Simulation summary

formula  symmetry  system  functional  remark  result  lab value
CaF2Sr  #166  -  WC  doubtful  mean Fermi speed 2.742 10⁵ m/s  -
Si5Ge3  Cm  -  DFT-r2SCAN  -  ΔE_f 0.02 eV atom⁻¹  -
zirconium dialuminide  #191  -  HSE12s  -  calculated electronic band gap 0.00 eV  ZrAl2 (P63/mmc): band gap 0 eV (a metal, no gap)
GaInMn2  #123  -  DFT-PBEsol  without LO-TO splitting  highest-frequency Γ mode without LO–TO splitting 258 cm^-1  -
S6SnTiZr  #156  uniaxial [11-20] strain of +1%  r²SCAN+D3(BJ)  -  cell volume per atom 21.8 A^3/atom  -
MgLaCuGa2  I-4m2  -  DFT-PBEsol  -  cell volume per atom 19.9 A^3/atom  -
C3FLa2LiO9  #187  -  DFT-r2SCAN  -  lattice parameter a 5.063 Å; c lattice constant 8.536 Å; calculated density 4.239 g/cm³; mean nearest-neighbour (NN) spacing 1.540 Å; mean separation ⟨d⟩ between lanthanum and its 10 closest neighbors 2.583 Å  -
AcNa2Te4Y  #10  -  rVV10  -  hole effective mass (harmonic mean over directions) 0.394 m_0  -
Ag2NbTa2W  #65  -  DFT-PBEsol  -  ΔE_f 0.28 eV atom⁻¹  -
Ga3InN4  #160  +2.25% shear deformation between [1-100] and [11-20]  SevenNet-0 (machine-learned potential)  -  ΔE vs. the undeformed cell 1.625 meV/atom; shear component of the stress tensor 1.811 GPa  -
AsB5N3P  #38  -  DFT-PBEsol  -  calculated electronic band gap 0.00 eV  -
Ag2CdGeS4  #82  -  DFT-r2SCAN  -  calculated electronic band gap 1.26 eV  Ag2CdGeS4 (orthorhombic): band gap 2.32 eV
Cd3Al3Sb3SO2  Cm  -  DFT-HSE06  -  ΔE_f -0.70 eV atom⁻¹  -
Cd2ScGe  P4/mmm  on the lattice of Mg2ScGe  DFT-PBEsol  -  mean nearest-neighbour (NN) spacing 2.927 Å; average of the 12 shortest interatomic distances from the Cd site 3.000 Å  -
cadmium stannate  #55  -2.4% isotropic strain within the (100) plane  evGW@r²SCAN  -  calculated direct gap E_g,dir 2.200 eV  -
Bi2O8SbV  #82  -  DFT-r2SCAN  -  lattice parameter a 5.244 Å; c lattice constant 11.53 Å; calculated density 7.524 g/cm³; mean nearest-neighbour (NN) spacing 1.909 Å; shortest bond length from Bi to its first coordination sphere 2.375 Å; largest Bi–ligand distance in the first coordination shell 2.547 Å  -
CsRb3Te2  P-4m2  -  DFT (LDA)  -  electron effective mass 0.29 m_0  -
Au4Nb  #87  -  HISS  -  calculated electronic band gap 0.00 eV  -
GeHfRu4Zn2  #123  -  DFT-HSE06  -  calculated electronic band gap 0.00 eV  -
C2Ge2Nb3Ti  #156  -  r²SCAN+SOC  -  cell volume per atom 14.1 A^3/atom  -
Ga2MnNi3  #164  -  DFT-HSE06  doubtful  ΔE_f -0.43 eV atom⁻¹  -
Al2AsIn3Sb4  #160  -1% isotropic strain within the (10-10) plane  r²SCAN0  -  calculated direct gap E_g,dir 1.145 eV  -
Cs4Cu4SeTe3  #8  uniaxial ε_[100] = -4.5%, ε_⊥ = 0  evGW@r²SCAN  -  calculated electronic band gap 2.26 eV  -
Ca2DyS3  P-3m1  -  DFT-r2SCAN  -  net magnetic moment μ 0.74 Bohr magnetons per atom  -